Simulation summary

## Sb-doped SiGe (F-43m, 2.2×10²⁰ cm⁻³, 0.926% of Ge sites substituted), ordered alloy, neutral dopants in a periodic supercell, undoped r2SCAN lattice parameters, without SOC
TASK on r2SCAN geometries results
remark: not checked against measurements
L-valley energy relative to the conduction band minimum in the undoped host: 0.541 eV
doping-induced shift of the L valley relative to the conduction band edge: 0.010 eV

## single gas-phase pair of neutral Ga and Hf atoms, in the lowest electronic state located
scalar-relativistic r2SCAN results
highest occupied molecular orbital (HOMO) energy at r = 0.35 Å: -5.99 eV
highest occupied molecular orbital (HOMO) energy at r = 0.4 Å: -6.06 eV
highest occupied molecular orbital (HOMO) energy at r = 0.45 Å: -5.62 eV
highest occupied molecular orbital (HOMO) energy at r = 0.5 Å: -4.92 eV
highest occupied molecular orbital (HOMO) energy at r = 0.6 Å: -4.18 eV
highest occupied molecular orbital (HOMO) energy at r = 0.7 Å: -4.10 eV

## amorphous InGaZnO_x (In/Ga/Zn molar ratio 5/1/6), Zn atom (bonded to 4 O at 1.93 to 2.09 Å), non-defective cell, melt-quench realization 3
r2SCAN with semicore states results
remark: such values missed their lab check; a learned potential made the glass
zinc-67 quadrupolar coupling C_Q: -18.8 MHz

## electron attachment to an isolated SnF(NH₂)₂ molecule with dissociation into neutral SnF(NH₂) and the NH₂⁻ anion
B2GP-PLYP-D3(BJ)//ωB97X-D3(BJ) results
remark: not checked against measurements
E_th (thermochemical, 0 K): 0.40 eV